First-principles data

At the TM level, a (100) thin film of InScSr (about 7 Å thick (on the ordered crystal's own axes), with Sn for the outermost In) shows a density of states within about 0.2 eV of the Fermi level of 1.119 states/eV per atom.
At the DFT-r2SCAN level, Rh4AlGa3Ge2 (space group Cm) shows a density of 8.522 g/cm³, a mean distance to the nearest neighbour of 2.507 Å, a lattice constant a of 12.66 Å, a lattice constant b of 4.133 Å, a lattice constant c of 7.160 Å and a β of the conventional cell of 124.4 °.
According to r2SCAN+D3(BJ)-ATM, the (001) face of monoclinic strontium monofluorophosphate (SrPO$_{3}$F) (space group P2$_{1}$/c, monoclinic) (3.4 Å film) has a surface energy of 0.45 J/m².
At the DFT-PBEsol level, Fe substituting for Co (site 4 of 4) in CoCu (space group P3m1) (25% Fe) shows a lattice constant a of 2.484 Å, a lattice constant c of 16.34 Å, a mean distance from the doped site to its 12 nearest neighbours of 2.475 Å and a change in volume per atom of 0.627 %.
At the DFT-r2SCAN level, N on the S site (next to 2 Cd and 2 Hg) in tetragonal ZnHgCd$_{2}$S$_{4}$ (space group P$\bar{4}$m2, tetragonal) (1 in 16) shows a substitution energy of 3.74 eV.
According to DFT-PBEsol, the (100) face of tetragonal Ni$_{2}$PtCo (space group I4/mmm, tetragonal) (5.4 Å film) has a surface energy of 2.58 J/m².
According to HSE12s, orthorhombic VTi$_{2}$O$_{6}$ (space group Pnnm, orthorhombic) has a largest spin moment on one atom of 0.836 μB.
According to HSEsol, the (001) face of tetragonal MgK$_{2}$H$_{4}$ (space group I4/mmm, tetragonal) (13.4 Å film) has an electron affinity of 0.63 eV.
At the r2SCAN+rVV10 level, Zr on the Ti site in tetragonal SnTiK$_{2}$O$_{6}$ (space group P4mm, tetragonal) (1 in 4) shows a density of states within about 0.4 eV of the Fermi level of 0.456 states/eV per atom, a spin polarisation near the Fermi level of -74.52 %, a net spin moment of the cell of 7.996 μB and a largest spin moment on one atom of 0.578 μB.
According to DFT-r2SCAN, orthorhombic IrRuZrSc (space group Imm2, orthorhombic) has a density of states within about 0.4 eV of the Fermi level of 0.316 states/eV per atom, a shear modulus (Hill average) of 88.03 GPa, a Young's modulus (Hill average) of 228.3 GPa, a Poisson's ratio (Hill average) of 0.297, a longitudinal speed of sound in a polycrystal of 5.385 km/s and a transverse speed of sound in a polycrystal of 2.896 km/s.
At the DFT-r2SCAN level, Ga substituting for Si in Ti2CSi (space group P63/mmc) (5.56% Ga) shows a lattice constant a of 3.050 Å, a lattice constant c of 12.81 Å, a mean distance from the doped site to its 6 nearest neighbours of 2.722 Å and a change in volume per atom of 0.352 %.
At the r2SCAN+D3(BJ) level, the (11$\bar{2}$0) face of trigonal RuLaSbO$_{6}$ (space group P312, trigonal) (7.9 Å film) shows a net magnetic moment of 0.22 μB per atom.
According to DFT (LDA), Se on the S site in rhombohedral BiSc$_{2}$S (space group R$\bar{3}$m, rhombohedral) (1 in 7) (remark: doubtful: it includes the strain energy of another functional's geometry) has a substitution energy of 0.75 eV.
At the r2SCAN+D3(BJ) level, a 2D slab of ZrCu$_{2}$S$_{3}$ shows a theoretical widest gap near the Fermi level of 0.823 eV and a theoretical gap between filled and empty levels of 0.823 eV.
According to DFT-HSE06, the (11$\bar{2}$0) face of hexagonal Sc$_{2}$MgN (space group P6$_{3}$/mmc, hexagonal) (8.0 Å film) has a theoretical band gap of 0.00 eV.
According to AK13, P on the C site in tetragonal Al$_{2}$CS (space group P$\bar{4}$m2, tetragonal) (1 in 8) has a theoretical widest gap near the Fermi level of 1.239 eV and a theoretical gap between filled and empty levels of 0.000 eV.